Calculated properties

crystal; symmetry; method; result
Sr2Zn4GaSi3; P-4m2; DFT (r2SCAN); elastic stiffness C12 39.2 GPa
Y12Co6Zn; Im-3; DFT (r2SCAN); elastic stiffness C44 29.0 GPa
Sr2Au3InGe4; P-4m2; DFT (r2SCAN); elastic stiffness C44 18.7 GPa
La6Co2Ir; P-31m; r2SCAN+rVV10; elastic stiffness C13 13.7 GPa